Formula & Symmetry & Functional & Remark & Relative energy (rutile phase = 0) [meV/atom] \\
\hline
beta-cristobalite silica & I$\bar{4}$2d & PW91 & doubtful: it includes the strain energy of another functional's geometry & -197.6 \\